| compound | space group | case | theory | remark | result |
|---|---|---|---|---|---|
| BaCr2As2 | I4/mmm | (101)-oriented surface, 11.5 Å film | DFT (PBE) | not the ground state | work function 3.73 eV |
| bcc iron | Im-3m | (110)-oriented surface, 9.9 Å film | DFT (PBEsol) | - | mean NN distance 2.405 angstrom; film thickness t from the outermost nuclear positions 7.852 angstrom; closest atom–atom distance 2.404 angstrom |
| BaSrNF | R3m | (11-20)-oriented surface, 7.7 Å film | DFT (PBE) | - | ionization energy 1.98 eV |
| rutile germania | - | (001)-oriented surface, 5.8 Å film | DFT-LDA | - | ionization energy 8.32 eV |
| Heusler ZrCo2Sn | Fm-3m | (110) surface, 6.6 Å film | DFT (PBEsol) | - | N(E) within ~0.2 eV of EF 0.752 states/eV per atom; spin polarization near the Fermi level -5.69 %; maximum local spin moment 0.426 μB |
| Ru3Cu | P-6m2 | silver substituting for copper, 25% Ag | DFT (PBE) | - | lattice parameter a 2.713 angstrom; lattice constant c 8.690 angstrom; mean distance between the dopant and its 12 nearest neighbours 2.740 angstrom; relative variation of the volume per atom 2.254 % |
| HfWN2 | P-6m2 | - | MACE-MPA-0 (machine-learned potential) | - | formation energy from the elements -0.77 eV per atom |
| Sc3Al2InN6 | Cm | - | DFT (PBEsol) | - | calculated VBM–CBM gap 1.07 eV |
| rock-salt ScN | Fm-3m | - | DFT-LDA | - | calculated ε(lowest unoccupied) − ε(highest occupied) 0.000 eV |
| Cd2ZnCl6 | C2/m | - | PBE+D3(BJ) | - | formation energy from the elements -1.18 eV per atom |
| Sc3C2F | P-3m1 | (11-20) surface, 6.6 Å film | DFT (PBEsol) | - | surface energy 2.09 J/m^2 |
| Mg2Sn5GeO8 | Pm | - | DFT (PBEsol) | - | volume 14.9 Å³/atom |
| In3PAsSb | Imm2 | (100)-oriented surface, 6.5 Å film | r2SCAN meta-GGA | - | calculated minimum direct band gap 0.886 eV |
| Sr3CuFe2O6 | P4/mmm | neutral oxygen vacancy (next to 2 Fe), 48-atom cell, from the pure elements | DFT (PBEsol) | - | formation energy 4.47 eV |
| ordered Hf0.75Zr0.25N | P4/mmm | neutral zirconium vacancy, 32-atom cell | LAK | - | N(E) within ~0.4 eV of EF 0.246 states/eV per atom |
| InGaScAlO6 | Cm | - | r2SCAN meta-GGA | doubtful: it includes the strain energy of another functional's geometry | E_mix (ref. InGaAl2O6 and InGaSc2O6, both Cm) 82.54 meV/atom |